First-principles data

We ran r2SCAN on YCu2Zn (No. 194) and found that its density is 6.87 g/cm³, its energy above competing phases is 19 meV/atom, its cohesive energy is 3.62 eV/atom and its states at Fermi level is 0.69 per eV per atom.
We ran Boltzmann transport with scattering in proportion to the density of states (r2SCAN's bands fitted to HSE06's, with spin-orbit coupling) on HfMoTe2Se2 (P-3m1) (temperature: 300, bands: hse06, doping: 20) and found that its Seebeck coefficient with 10²⁰ electrons per cm³ at 300 K, with scattering in proportion to the density of states is -107 μV/K and its Seebeck coefficient with 10²⁰ holes per cm³ at 300 K, with scattering in proportion to the density of states is 78 μV/K.
We ran r2SCAN, for the best-conducting or the mean polarisation on Ag8BrCl (No. 129) and found that its energy of the lowest plasmon for the best-conducting or the mean polarisation is 2.89 eV.
When KAuO2 (No. 47) (temperature: 300) is calculated with Boltzmann equation in PET-MAD, on a structure that the potential relaxed and DFT didn't, the share of the lattice thermal conductivity that is tunnelling between modes at 300 K by the Boltzmann equation in a learned potential is 1.61 %, the share of the heat-carrying phonons' scattering that is by four-phonon collisions at 300 K by the Boltzmann equation in a learned potential is 16.8 %, the free path beyond which half of the heat is carried at 300 K by the Boltzmann equation in a learned potential is 19.1 nm, the lattice thermal conductivity along a at 300 K by the Boltzmann equation in a learned potential is 2.28 W/(m K), the lattice thermal conductivity along b at 300 K by the Boltzmann equation in a learned potential is 2.70 W/(m K) and the lattice thermal conductivity along c at 300 K by the Boltzmann equation in a learned potential is 26.58 W/(m K).
We ran r2SCAN+U on Mg2FeGaAl2O8 (No. 44) and found that its formation energy is -2.80 eV per atom.
We ran r2SCANh on ZnTi3O7 (No. 146) and found that its electronic permittivity is 5.06, its lowest optical vibration at Γ is 140 cm⁻¹ and its highest vibration at Γ, with the longitudinal shift is 873 cm⁻¹.
When the (110) surface plane of Rb2BaHf4Ge3O16 (No. 8) is calculated with r2SCAN, the surface energy is 0.64 J/m².
When Ba6PtGeBi (No. 174) is calculated with r2SCAN, the formation energy is -0.70 eV per atom.
When Mg7Ti9N16 (No. 166) (double counting: following, bands: r2scan, kelvin: 600, wavelength: 5000) is calculated with r2SCAN+DMFT at 600 K with no U on the anions, the paramagnet's gap in DMFT's optics is 0.0 eV, the reflectance at 5000 nm by DMFT is 86 %, the solar absorptance of a flat surface by DMFT is 71 % and the daylight transmittance of a metal's 10 nm film by DMFT is 66 %.
When cristobalite-type BAsO4 (temperature: 300) is calculated with r2SCAN, the lattice thermal conductivity in its best direction at 300 K by the Boltzmann equation in r2SCAN is 44.71 W/(m K), the mean lattice thermal conductivity with one isotope of each element at 300 K by the Boltzmann equation in r2SCAN is 42.34 W/(m K), the share of the heat-carrying phonons' scattering that is by four-phonon collisions at 300 K by the Boltzmann equation in r2SCAN is 11.0 %, the free path beyond which half of the heat is carried at 300 K by the Boltzmann equation in r2SCAN is 82.7 nm, the lattice thermal conductivity along a at 300 K by the Boltzmann equation in r2SCAN is 44.71 W/(m K) and the lattice thermal conductivity along b at 300 K by the Boltzmann equation in r2SCAN is 44.71 W/(m K).
When alpha-ZrW2O8 (wavelength: 193, thickness: 1200, diameter: 40, bias: 3, gap: HSE06, bands: semilocal) is calculated with a photodiode's simulation (drift-diffusion, with HSE06's gap and AMSET on r2SCAN's bands), the photodiode bandwidth is 0.71 GHz, the quantum efficiency at 193 nm is 100 %, the bandwidth-efficiency product is 0.71 GHz and the saturation current density is 99.6 A/cm².
We ran r2SCAN on the (001) surface of CaRhIr (Imma) and found that its work function is 3.68 eV.
We ran r2SCAN on LaPr4Ga (No. 123) and found that its volume is 33.7 Å³ per atom.
When Na2GeSi3P6 (No. 5) is calculated with HSE06, the theoretical least direct gap is 1.53 eV, the density is 2.53 g/cm³ and the energy above competing phases is 22 meV/atom.
When Li2Cu9NiGa4S16 (No. 121) (wavelength: 555, thickness: 200) is calculated with r2SCAN, the redness a* is 27, the yellowness b* is 4, the chroma C* is 28, the share of sunlight that a flat surface absorbs is 58 %, the transmittance of daylight through a film 200 nm thick is 10 % and the width of the hyperbolic range of photon energy is 0.00 eV.
We ran r2SCAN on AlBAs2 (I-42d) and found that its density is 4.35 g/cm³, its energy above competing phases is 152 meV/atom and its cohesive energy is 4.10 eV/atom.